one Cl2 molecule on free-standing monolayer h-BN with a ten-atom hole (two fused rings) whose 8 rim atoms each carry one H, the relaxed defect's two sides differ, and one is called the upper by r²SCAN+rVV10 (remark: the molecule can also react with the sheet) => zero-point correction to the energy relative to the free gas (at the transition state for passing through) 0.022 eV
single CO molecule on freestanding graphene with a pore formed by removing one six-carbon ring and capping each of the 6 edge atoms with one H by r²SCAN+rVV10 => zero-point correction to the energy relative to the free gas (at the transition state for passing through) 0.050 eV